Calculated properties

Formula, Space group, System, Functional, Result
RbCa2Cl5, "Immm, #71", "[010], [100] shear strain component = +2.4%", DFT-LDA, energy relative to the unstrained cell 0.418 meV/atom; shear stress 0.224 GPa
Mg4GeSe5, "I4/m, #87", "under biaxial strain of +1.5% in the (001) plane, other dimensions fixed", DFT (r2SCAN), "energy relative to the unstrained cell 4.592 meV/atom; mean in-plane stress, positive in tension 2.238 GPa"
Li2TiN2, "P-3m1, #164", "+2.4% [1-100] uniaxial strain, lateral dimensions fixed", rev-vdW-DF2, "energy relative to the unstrained cell 5.593 meV/atom; uniaxial stress, positive in tension 8.193 GPa"
TlCdFBr2, P21/m, +0.5% biaxial strain in the (001) plane, rVV10, "energy relative to the unstrained cell 0.121 meV/atom; mean in-plane stress, positive in tension 0.158 GPa"
wurtzite indium antimonide, "P6_3mc, #186", [0001] axis strained uniaxially by -0.75%, DFT-LDA, "energy relative to the unstrained cell 0.456 meV/atom; uniaxial stress, positive in tension -0.620 GPa"
cubic aluminum phosphide, -, ε_biax = -0.5% in the (110) plane, SevenNet-0 (machine-learned potential), "energy relative to the unstrained cell 0.435 meV/atom; mean in-plane stress, positive in tension -0.667 GPa"
indium nitride, -, [11-20] axis strained uniaxially by -2.4%, GFN1-xTB (tight binding), "energy relative to the unstrained cell 2.627 meV/atom; uniaxial stress, positive in tension -1.999 GPa"
L12 TaCo3, Pm-3m, +2.4% biaxial strain in the (111) plane, PET-MAD-S 1.6 (machine-learned potential), "energy relative to the unstrained cell 21.32 meV/atom; mean in-plane stress, positive in tension 11.65 GPa"
silver aluminum telluride, "Pmn2_1, #31", ε_biax = -0.8% in the (100) plane, SCAN+rVV10, "energy relative to the unstrained cell 1.268 meV/atom; mean in-plane stress, positive in tension -0.570 GPa"
Cs2Cd2SSe2, "C2/m, #12", ε_biax = -1% in the (100) plane, DFT (r2SCAN), "energy relative to the unstrained cell 0.900 meV/atom; mean in-plane stress, positive in tension -0.418 GPa"
Au2ZnSiS4, "Pmn2_1, #31", ε_biax = -3.6% in the (001) plane, DFT (PBEsol), "energy relative to the unstrained cell 9.598 meV/atom; mean in-plane stress, positive in tension -2.483 GPa"
magnesium sulfate, "I-4, #82", [001] axis strained uniaxially by +0.5%, PET-OMat-S (machine-learned potential), "energy relative to the unstrained cell 0.025 meV/atom; uniaxial stress, positive in tension 0.075 GPa"
ZrPtGa, P63/mmc, "+1.5% uniaxial strain along [11-20], other dimensions held", PET-MAD-S 1.6 (machine-learned potential), "energy relative to the unstrained cell 3.168 meV/atom; uniaxial stress, positive in tension 3.871 GPa"
ordered W0.5Mo0.5O3, "R3m, #160", "+2% [0001] uniaxial strain, lateral dimensions fixed", AM05, "energy relative to the unstrained cell 2.850 meV/atom; uniaxial stress, positive in tension 3.861 GPa"
HfZr2TiO8, "P-42m, #111", ε_biax = -0.5% in the (100) plane, optPBE-vdW, "energy relative to the unstrained cell 0.767 meV/atom; mean in-plane stress, positive in tension -2.047 GPa"
double perovskite strontium aluminum tantalate, -, ε_biax = +3% in the (110) plane, DFT (r2SCAN), "energy relative to the unstrained cell 24.36 meV/atom; mean in-plane stress, positive in tension 10.47 GPa"
Ac2Lu2Te5S, "Cm, #8", ε_biax = -2.4% in the (010) plane, DFT (PBEsol), "energy relative to the unstrained cell 11.57 meV/atom; mean in-plane stress, positive in tension -2.514 GPa"
Sr2ZrTiO6, "C2/m, #12", ε_biax = +1.6% in the (001) plane, rigid-ion Morse (force field), "energy relative to the unstrained cell 6.297 meV/atom; mean in-plane stress, positive in tension 4.753 GPa"
BeZnS2, P-4m2, +3% biaxial strain in the (001) plane, WC, "energy relative to the unstrained cell 10.55 meV/atom; mean in-plane stress, positive in tension 3.368 GPa"
ScZrRhCu, F-43m, +1.5% biaxial strain in the (001) plane, PET-OMAD-S (machine-learned potential), "energy relative to the unstrained cell 3.212 meV/atom; mean in-plane stress, positive in tension 2.091 GPa"
Hg2Te2Se3S, Cm, +1.5% biaxial strain in the (001) plane, r²SCAN+D3(BJ), "energy relative to the unstrained cell 3.815 meV/atom; mean in-plane stress, positive in tension 1.463 GPa"
ordered ZnS0.5Se0.5, "I-42d, #122", ε_biax = -1% in the (110) plane, DFT (r2SCAN), "energy relative to the unstrained cell 1.788 meV/atom; mean in-plane stress, positive in tension -1.368 GPa"
CsHO, "Cmc2_1, #36", ε_biax = +3% in the (001) plane, MACE-MPA-0 (machine-learned potential), "energy relative to the unstrained cell 1.947 meV/atom; mean in-plane stress, positive in tension 0.520 GPa"
chalcopyrite beryllium silicon nitride, -, ε_biax = +2% in the (110) plane, mBEEF, "energy relative to the unstrained cell 11.27 meV/atom; mean in-plane stress, positive in tension 11.21 GPa"